Calculated properties

| compound | space group | theory | remark | energy of mixing from Co2Ag3Cu3 and Ru2Ag3Cu3 in the R-3m structure [meV/atom] |
|---|---|---|---|---|
| Cu₆Ag₆Ru₃Co | Pm, monoclinic | HSE12 | doubtful: it includes the strain energy of another functional's geometry | -64.69 |